amorphous InGaZnO$_4$ with a low mass density of 5.24 g cm⁻³, In atom (bonded to 5 O and 1 H; to 5 O without the defect; 2.26 Å from the defect) at an O vacancy holding two H (charge 0; as two H on metals; the missing O was bonded to 1 In, 1 Ga and 1 Zn; nearest metals Ga at 1.7 Å, Zn at 1.8 Å, In at 2.7 Å, Zn at 2.8 Å and In at 3.5 Å) by LAK on r²SCAN geometries (remark: such values missed their lab check, which had only other elements; a learned potential made the glass) => ¹¹⁵In quadrupolar coupling constant C_Q 219 MHz